Computed values

SnSr4Te5 (I4), T = 300 K
functional: r2SCAN+rVV10
frequency below which heat is carried in 100 nm grains (50%): 50 cm-1
frequency below which heat is carried in 100 nm grains (90%): 98 cm-1

Mn2Ba3O8 (R-3m), T = 300 K
functional: r2SCAN+U
frequency below which heat is carried in 100 nm grains (50%): 69 cm-1
frequency below which heat is carried in 100 nm grains (90%): 340 cm-1

NbCrO4 (I41md), T = 600 K
functional: r2SCAN+U
frequency below which heat is carried in 100 nm grains (50%): 125 cm-1
frequency below which heat is carried in 100 nm grains (90%): 316 cm-1

BaKPO4 (Pnma), T = 300 K
functional: r2SCAN
frequency below which heat is carried in 100 nm grains (50%): 52 cm-1
frequency below which heat is carried in 100 nm grains (90%): 194 cm-1